Calculated properties

- Li₈Ti₃TaN₈ (space group P3̄m1): DFT-r2SCAN elastic shear modulus 127 GPa, Young's modulus (Y) 292 GPa
- AsTe2 (space group P21/c): r2SCAN+rVV10 elastic shear modulus 11 GPa, Young's modulus (Y) 27 GPa
- Sr₂AuTe (space group Cmcm): r2SCAN+rVV10 elastic shear modulus 18 GPa, Young's modulus (Y) 46 GPa
- TiV₃Mn₆Fe₈Si₆ (space group Pmmm): DFT-r2SCAN elastic shear modulus 163 GPa, Young's modulus (Y) 402 GPa
- TaW₃C₄ (space group P6̄m2): DFT-r2SCAN elastic shear modulus 248 GPa, Young's modulus (Y) 609 GPa
- YZr₂N₃ (space group I4/mmm): DFT-r2SCAN elastic shear modulus 159 GPa, Young's modulus (Y) 386 GPa
- Ca₅Sn₂Ge₂Te₃ (space group P4/mmm): DFT-r2SCAN elastic shear modulus 21 GPa, Young's modulus (Y) 53 GPa
- NaLi₃Ag₂Sb₂ (space group P4̄m2): r2SCAN+rVV10 elastic shear modulus 27 GPa, Young's modulus (Y) 70 GPa
- CsSiAsTe (space group P6₃mc): DFT-r2SCAN elastic shear modulus 14 GPa, Young's modulus (Y) 35 GPa
- V₁₁RuSi₄ (space group I4̄2m): DFT-r2SCAN elastic shear modulus 114 GPa, Young's modulus (Y) 291 GPa
- ScHfTi (space group P6̄m2): DFT-r2SCAN elastic shear modulus 58 GPa, Young's modulus (Y) 139 GPa
- Ni₃InGaGe (space group P6̄m2): DFT-r2SCAN elastic shear modulus 67 GPa, Young's modulus (Y) 174 GPa
- MgZnSe₄ (space group P2₁/c): r2SCAN+rVV10 elastic shear modulus 35 GPa, Young's modulus (Y) 89 GPa
- Ga₂BP₃N₈ (space group R3): DFT-r2SCAN elastic shear modulus 126 GPa, Young's modulus (Y) 322 GPa
- Sc₄Si₃Se (space group Cmcm): DFT-r2SCAN elastic shear modulus 68 GPa, Young's modulus (Y) 165 GPa
- Ge4S5 (space group C2/m): r2SCAN+rVV10 elastic shear modulus 24 GPa, Young's modulus (Y) 63 GPa